Within r2SCAN+rVV10, Y5CuTe4 in I4/m is found to have a reflectance dip wavelength of 500 nm and a reflectance at the dip of 24 %.

BaAu2Bi2 in I4/mmm was studied in r2SCAN+rVV10, where its reflectance dip wavelength equals 520 nm and its reflectance at the dip equals 40 %.

Within DFT-r2SCAN, Ba5InGa5 in P-6m2 is found to have a reflectance dip wavelength of 530 nm and a reflectance at the dip of 47 %.

YScNiRu in F-43m was studied in DFT-r2SCAN, where its reflectance dip wavelength equals 480 nm and its reflectance at the dip equals 40 %.